First-principles data

| Compound | Symmetry | Theory | Result |
|---|---|---|---|
| PdAuO2 | C2/m | r²SCAN | average Bader volume per Pd atom 13.3 Å^3; average Bader volume per Au atom 21.6 Å^3; average Bader volume per O atom 10.3 Å^3 |
| Cl1 H5 Na6 | C2/m, No. 12 | r²SCAN | average Bader volume per Na atom 9.9 Å^3; average Bader volume per H atom 19.1 Å^3; average Bader volume per Cl atom 32.4 Å^3 |
| Cu1 Pd1 Te3 | P21/m, No. 11 | r2SCAN+rVV10 | average Bader volume per Cu atom 17.6 Å^3; average Bader volume per Pd atom 18.6 Å^3; average Bader volume per Te atom 29.9 Å^3 |
| Bi1 Rh4 Sn3 Sr2 | P-4m2, No. 115 | r²SCAN | average Bader volume per Sr atom 19.1 Å^3; average Bader volume per Rh atom 23.8 Å^3; average Bader volume per Sn atom 22.7 Å^3; average Bader volume per Bi atom 25.4 Å^3 |
| Au6 Mn1 Pd2 | C2/m, No. 12 | r²SCAN | average Bader volume per Mn atom 10.8 Å^3; average Bader volume per Pd atom 15.8 Å^3; average Bader volume per Au atom 17.9 Å^3 |
| As1 La1 Pd2 Sn1 | P4/nmm, No. 129 | r²SCAN | average Bader volume per La atom 22.8 Å^3; average Bader volume per Pd atom 20.9 Å^3; average Bader volume per Sn atom 22.8 Å^3; average Bader volume per As atom 19.7 Å^3 |
| I4 K1 Nb1 O1 | C2, No. 5 | r2SCAN+rVV10 | average Bader volume per K atom 21.3 Å^3; average Bader volume per Nb atom 12.7 Å^3; average Bader volume per O atom 15.4 Å^3; average Bader volume per I atom 45.1 Å^3 |
| Ag3 Au4 | I4/mmm, No. 139 | r²SCAN | average Bader volume per Ag atom 16.0 Å^3; average Bader volume per Au atom 18.8 Å^3 |
| Sr2Pt6SiAs | R-3m | r²SCAN | average Bader volume per Sr atom 19.0 Å^3; average Bader volume per Pt atom 23.8 Å^3; average Bader volume per Si atom 8.9 Å^3; average Bader volume per As atom 15.3 Å^3 |
| La2Cu3InGa4 | P-4m2 | r²SCAN | average Bader volume per La atom 22.4 Å^3; average Bader volume per Cu atom 17.2 Å^3; average Bader volume per In atom 22.2 Å^3; average Bader volume per Ga atom 18.9 Å^3 |
| MgIn9Bi2 | P4/mmm | r²SCAN | average Bader volume per Mg atom 9.1 Å^3; average Bader volume per In atom 27.8 Å^3; average Bader volume per Bi atom 32.9 Å^3 |
| C19H17NS | P-1, No. 2 | r2SCAN+rVV10 | average Bader volume per C atom 10.8 Å^3; average Bader volume per H atom 6.1 Å^3; average Bader volume per N atom 16.5 Å^3; average Bader volume per S atom 22.6 Å^3 |